First-principles data

We ran DFT-LDA on LaFe2Sn (P6_3/mmc) (fixed LaFe2Ge cell) (remark: doubtful: the result may have an error that comes from the set-up or the analysis) and found that its magneto-crystalline anisotropy energy per atom (positive values indicate an easy axis) is 0.011 meV atom⁻¹ and its E_MCA/V (easy axis positive) is 0.103 MJ/m³. We ran PET-OMAD-S (machine-learned potential) on MgCu5S3Te3 (P3m1) and found that its atomic volume is 21.0 Å^3/atom. We ran PBEsol+SOC on Cr4Zn2CN (P-3m1) and found that its near-Fermi-level density of states (DOS, window half-width ≈ 0.2 eV) is 0.801 states/eV per atom. When Co8P8Te5Se3 (P1) (-2% biaxial strain in the (001) plane) is calculated with DFT (PBEsol) (remark: doubtful: the cell isn't fully relaxed), the atomic volume is 15.1 Å^3/atom. When PtIr3Ge2 (P-6m2) is calculated with PET-OMat-S (machine-learned potential), the formation enthalpy is -0.04 eV/atom. When C10H6Ga2F4N4 (C2/m) is calculated with r2SCAN+D3(BJ), the atomic volume is 11.7 Å^3/atom. When CaY2O4 (Fd-3m) is calculated with hybrid DFT (HSE06), the computed Eg (direct) is 6.018 eV. We ran DFT (PBEsol) on Hf3Zr3PdSb2 (P-62m) (+3% biaxial strain in the (0001) plane) and found that its atomic volume is 21.6 Å^3/atom. We ran hybrid DFT (HSE06) on CdHg4SeTe4 (Imm2) (-1% biaxial strain in the (001) plane) and found that its strain energy is 0.928 meV atom⁻¹ and its half-trace of the in-plane stress tensor (compression negative) is -0.442 GPa. We ran SevenNet-0 (machine-learned potential) on Cu2ZnSnO4 (P1) and found that its shear modulus (VRH average) is 28.08 GPa, its aggregate Young's modulus Y (VRH) is 78.10 GPa, its highest Γ-point phonon frequency of the simulation cell is 675.8 1/cm, its ΔE relative to the C2/m configuration is 14.05 meV atom⁻¹, its isotropic Poisson ratio (VRH) is 0.391 and its polycrystalline longitudinal sound velocity is 5.108 km/s. We ran HSE03 on AgInTeSe (Pc) (P1-type order, 50% pairs of dissimilar atoms) and found that its computed bandgap energy is 0.48 eV. When Ti4WMn5 (P4/mmm) is calculated with WC, the magnetization M is 0.16 μB/atom. When C2H6N10S2 (P-1) (1.5 GPa) is calculated with rVV10, the atomic volume is 10.0 Å^3/atom. We ran PET-OMAD-S (machine-learned potential) on PbSn2ZnTe4 (P4mm) (8 GPa) and found that its atomic volume is 26.0 Å^3/atom. When bismuth (Pnma) (initial space group P21/m) is calculated with DFT (PBEsol), the relative energy vs. the Pnma polymorph is 0.01 meV atom⁻¹. We ran EAM (force field) on Au9CuAg2 (Cmmm) and found that its atomic volume is 16.5 Å^3/atom. We ran r2SCAN+D3(BJ) on Sc4As3S (Cmmm) and found that its atomic volume is 19.5 Å^3/atom. When TiW2Al5 (P4/mmm) (under uniaxial strain of -0.5% in the [110] direction) is calculated with BEEF-vdW, the atomic volume is 15.4 Å^3/atom. When Na3LiS4 (Amm2) is calculated with vdW-DF3-opt2, the computed bandgap energy is 1.65 eV. We ran hybrid DFT (HSE06) on NpP (Pm-3m) and found that its near-Fermi-level density of states (DOS, window half-width ≈ 0.2 eV) is 0.668 states/eV per atom, its spin polarization near the Fermi level is 90.28 % and its highest spin magnetic moment among all atomic sites is 3.729 μB. As measured, NpP (NaCl type, Fm-3m) has an ordered moment of 1.8 μB (for Np, smaller of two moments in 3+3- structure). When SbGaO3 (Pm-3m) is calculated with DD-r2SCANH, the computed Eg (direct) is 1.956 eV. We ran PBEsol+SOC on manganese aluminum (Pm-3m) (+2.4% (001) biaxial strain) and found that its near-Fermi-level density of states (DOS, window half-width ≈ 0.2 eV) is 0.938 states/eV per atom, its highest spin magnetic moment among all atomic sites is 1.841 μB and its highest atom-resolved orbital moment mL in absolute value is 0.033 μB. When unstrained MnAl (τ, P4/mmm) is measured, the ordered moment is 1.94 μB (for Mn). We ran DFT (r2SCAN) on LuMoO4 (C2/c) and found that its lattice parameter a is 6.897 Å, its unit cell dimension b is 10.86 Å, its lattice constant c is 5.034 Å, its ρ is 7.862 g/cm3, its mean nearest-neighbour distance is 1.935 Å and its conventional unit-cell parameter β is 131.4 deg. When Pt4S (P-42_1c) is calculated with hybrid DFT (HSE06) (remark: doubtful: it includes the strain energy of another functional's geometry), the formation enthalpy is 0.02 eV/atom.